DFT results

crystal	space group	method	result
L12 Al3Er	-	r2SCAN	lightness in the CIE L*a*b* color space 83; color coordinate a* -1; b* value -2; CIELAB chroma 2
chalcopyrite ZnSiN2	-	r2SCAN	elastic constant C11 330 GPa; elastic constant C12 148 GPa; elastic constant C13 171 GPa; elastic constant C33 313 GPa; elastic constant C44 183 GPa; elastic constant C66 164 GPa
AgCu2MgO10Se2	No. 1	r2SCAN	me* (13° from [110]) 1.3 m₀; electron m* at 20° relative to the a axis 4.7 m₀; electron m* at 6° relative to the a–b plane normal 20 m₀
CoNi5	P-6m2	r2SCAN	compression modulus 218 GPa
Ba2LiSi3	No. 70	r2SCAN	mean atoms-in-molecules (AIM) charge on Li 0.84 e; mean atoms-in-molecules (AIM) charge on Ba 1.20 e; mean atoms-in-molecules (AIM) charge on Si -1.08 e
RbK2AlF6	P21/c	r2SCAN	mean atoms-in-molecules (AIM) charge on Rb 0.91 e; mean atoms-in-molecules (AIM) charge on K 0.90 e; mean atoms-in-molecules (AIM) charge on Al 2.64 e; mean atoms-in-molecules (AIM) charge on F -0.89 e
Zn5Ir2Sr	No. 71	r2SCAN	free-carrier plasma frequency 4.47 eV; root-mean-square Fermi velocity 6.52 ×10⁵ m/s; ρ0λ product 17.4 ×10⁻¹⁶ Ω m²; minimum plasma frequency 4.01 eV; largest intraband plasma frequency 4.70 eV; best-axis ρλ 15.3 ×10⁻¹⁶ Ω m²
C10H8Br2Cl2N2Pt	No. 2	r2SCAN+rVV10	calculated minimum direct band gap 2.32 eV; calculated band gap with SOC 2.01 eV
RhAl2Br8	No. 12	r2SCAN+rVV10	electron effective mass along b 3.8 m₀; effective mass of electrons at an angle of 4° to the normal of the (100) plane 14 m₀
C10H13O11Pr	No. 2	r2SCAN+rVV10	elastic constant C11 53.2 GPa; elastic constant C12 15.4 GPa; elastic constant C13 22.3 GPa; elastic constant C22 30.7 GPa; elastic constant C23 20.1 GPa; elastic constant C33 75.1 GPa
Ba4PtTi2O10	Cmce	r2SCAN	shear modulus μ 48.7 GPa; Young's modulus (Y) 126 GPa; Poisson ratio 0.29; density ρ 6.52 g/cm3; bulk modulus B 102 GPa; elastic anisotropy index Aᵁ 0.12
Al4Pd2Sc	No. 62	r2SCAN	imaginary dielectric function ε2 (interband only) at 0.5 eV 70; imaginary dielectric function ε2 (interband only) at 0.75 eV 44; imaginary dielectric function ε2 (interband only) at 1 eV 36; imaginary dielectric function ε2 (interband only) at 1.25 eV 27; imaginary dielectric function ε2 (interband only) at 1.5 eV 20; imaginary dielectric function ε2 (interband only) at 2 eV 16